Computed values

* an N vacancy with added O near the interface of Si3N4 on the polar faces of GaN, 1.4 Å into the amorphous Si3N4 from interface 2, the N face, (000-1), of GaN against Si3N4: TASK (remark: one site in one model; a metastable level in HSE06; the same calculation in HSE06 missed its lab check) (0/-1) charge transition level above the VBM of GaN 0.91 eV